1. 3-atom Ti nanocluster on the CH3-capped Si(111) surface, one CH3 per top Si atom, most stable configuration found, no reaction with the surface: rev-vdW-DF2 (remark: the same calculation in r2SCAN+rVV10 missed its lab check; rests on an intact structure that is metastable against reacting with the surface) excess energy per atom relative to the bulk metal 3.21 eV, energy released per atom on forming the adsorbed cluster from free gas-phase atoms (positive if exothermic) 2.18 eV
2. Ir_6 cluster on α-cristobalite SiO2(101) functionalized with F at 4.9 per nm², most stable configuration found, no reaction with the surface: r2SCAN+rVV10 (remark: this method missed its lab check; rests on an intact structure that is metastable against reacting with the surface) excess energy per atom relative to the bulk metal 3.46 eV, energy released per atom on forming the adsorbed cluster from free gas-phase atoms (positive if exothermic) 4.11 eV, fragmentation energy into adsorbed clusters of 4 and 2 atoms 5.13 eV, fragmentation energy into adsorbed clusters of 3 and 3 atoms 5.76 eV
3. Ir_5 cluster on the bare TiN(111) surface with Ti as the outermost layer, most stable configuration found, no reaction with the surface: r2SCAN+rVV10 (remark: this method missed its lab check; a larger cell may hold a lower, longer shape; the slab's magnetism may be an artefact) excess energy per atom relative to the bulk metal -0.46 eV, energy released per atom on forming the adsorbed cluster from free gas-phase atoms (positive if exothermic) 8.04 eV, fragmentation energy into adsorbed clusters of 3 and 2 atoms 0.52 eV
4. 4-atom Cu cluster on the clean buckled-dimer Ge(100)-p(2×2) surface, most stable configuration found, no reaction with the surface: rev-vdW-DF2 (remark: the same calculation in r2SCAN+rVV10 missed its lab check; may include a change of the surface itself; an atom lies within the surface; a cluster reacted with the surface in this method) excess energy per atom relative to the bulk metal 0.66 eV, energy released per atom on forming the adsorbed cluster from free gas-phase atoms (positive if exothermic) 2.94 eV, fragmentation energy into adsorbed clusters of 2 and 2 atoms -0.17 eV